First-principles data

amorphous multicomponent oxide with In, Ga and Zn cations in a mole ratio of 3:2:1, O atom (bonded to 1 In and 2 Ga; to 3 In and 1 Ga without the defect; 3.45 Å from the defect) at an O vacancy holding two H (charge 0; as two H on metals; the missing O was bonded to 2 In and 2 Ga; nearest metals Ga at 1.6 Å, Ga at 1.9 Å, In at 2.9 Å, In at 3.4 Å and In at 3.5 Å)
functional: r2SCAN
remark: not checked against measurements; a learned potential made the glass; includes a lasting rearrangement of the glass; with the core hole its sign may differ
O 1s binding energy shift in the initial-state approximation, relative to the O mean in the pristine film: 0.01 eV
O 1s binding energy shift without final-state effects, relative to the same atom in the absence of the defect: 0.21 eV